{"formula": "CH3NCH(ads) on Cu(111)", "xc": "rev-vdW-DF2", "nearest-neighbour C_ads–Cu_surf distance [Å]": 1.98, "nearest-neighbour N_ads–Cu_surf distance [Å]": 1.98, "longest intra-adsorbate C-H bond length [Å]": 1.11, "longest intra-adsorbate C-N bond length [Å]": 1.45}